According to r²SCAN with spin–orbit coupling, electrons in Ba2LaTaO6 (C2/m) has a Seebeck coefficient S at T = 900 K and doping concentration 1e+18 cm⁻³ of -742 μV K⁻¹, a Seebeck coefficient S at T = 900 K and doping concentration 1e+19 cm⁻³ of -544 μV K⁻¹, a Seebeck coefficient S at T = 900 K and doping concentration 1e+20 cm⁻³ of -348 μV K⁻¹ and a Seebeck coefficient S at T = 900 K and doping concentration 1e+21 cm⁻³ of -167 μV K⁻¹.
At the r²SCAN with spin–orbit coupling level, electrons in LiSbF4 (P213) shows a Seebeck coefficient S at T = 900 K and doping concentration 1e+18 cm⁻³ of -818 μV K⁻¹, a Seebeck coefficient S at T = 900 K and doping concentration 1e+19 cm⁻³ of -620 μV K⁻¹, a Seebeck coefficient S at T = 900 K and doping concentration 1e+20 cm⁻³ of -421 μV K⁻¹ and a Seebeck coefficient S at T = 900 K and doping concentration 1e+21 cm⁻³ of -218 μV K⁻¹.
At the HSE06 with spin–orbit coupling level, free carriers (electrons) in LuY7O12 (I2_12_12_1, No. 24) shows a Seebeck coefficient S at T = 900 K and doping concentration 1e+18 cm⁻³ of -553 μV K⁻¹, a Seebeck coefficient S at T = 900 K and doping concentration 1e+19 cm⁻³ of -356 μV K⁻¹, a Seebeck coefficient S at T = 900 K and doping concentration 1e+20 cm⁻³ of -172 μV K⁻¹ and a Seebeck coefficient S at T = 900 K and doping concentration 1e+21 cm⁻³ of -40 μV K⁻¹.
At the r²SCAN with spin–orbit coupling level, free carriers (electrons) in double perovskite Na2LiAlH6 shows a Seebeck coefficient S at T = 900 K and doping concentration 1e+18 cm⁻³ of -734 μV K⁻¹, a Seebeck coefficient S at T = 900 K and doping concentration 1e+19 cm⁻³ of -536 μV K⁻¹, a Seebeck coefficient S at T = 900 K and doping concentration 1e+20 cm⁻³ of -340 μV K⁻¹ and a Seebeck coefficient S at T = 900 K and doping concentration 1e+21 cm⁻³ of -162 μV K⁻¹.
According to r²SCAN with spin–orbit coupling, free carriers (electrons) in ScPSe2S2 (P-1, No. 2) has a Seebeck coefficient S at T = 900 K and doping concentration 1e+18 cm⁻³ of -668 μV K⁻¹, a Seebeck coefficient S at T = 900 K and doping concentration 1e+19 cm⁻³ of -470 μV K⁻¹, a Seebeck coefficient S at T = 900 K and doping concentration 1e+20 cm⁻³ of -273 μV K⁻¹ and a Seebeck coefficient S at T = 900 K and doping concentration 1e+21 cm⁻³ of -91 μV K⁻¹.
At the HSE06 with spin–orbit coupling level, free carriers (electrons) in Y2SeS2 (Immm, No. 71) shows a Seebeck coefficient S at T = 900 K and doping concentration 1e+18 cm⁻³ of -592 μV K⁻¹, a Seebeck coefficient S at T = 900 K and doping concentration 1e+19 cm⁻³ of -396 μV K⁻¹, a Seebeck coefficient S at T = 900 K and doping concentration 1e+20 cm⁻³ of -214 μV K⁻¹ and a Seebeck coefficient S at T = 900 K and doping concentration 1e+21 cm⁻³ of -105 μV K⁻¹.
At the HSE06 with spin–orbit coupling level, free carriers (electrons) in InRhO3 (Pnma, No. 62) shows a Seebeck coefficient S at T = 900 K and doping concentration 1e+18 cm⁻³ of -582 μV K⁻¹, a Seebeck coefficient S at T = 900 K and doping concentration 1e+19 cm⁻³ of -388 μV K⁻¹, a Seebeck coefficient S at T = 900 K and doping concentration 1e+20 cm⁻³ of -222 μV K⁻¹ and a Seebeck coefficient S at T = 900 K and doping concentration 1e+21 cm⁻³ of -138 μV K⁻¹.
At the r²SCAN with spin–orbit coupling level, p-type transport in Ca2GeO4 (Fddd, No. 70) shows a Seebeck coefficient S at T = 900 K and doping concentration 1e+18 cm⁻³ of 807 μV K⁻¹, a Seebeck coefficient S at T = 900 K and doping concentration 1e+19 cm⁻³ of 608 μV K⁻¹, a Seebeck coefficient S at T = 900 K and doping concentration 1e+20 cm⁻³ of 410 μV K⁻¹ and a Seebeck coefficient S at T = 900 K and doping concentration 1e+21 cm⁻³ of 215 μV K⁻¹.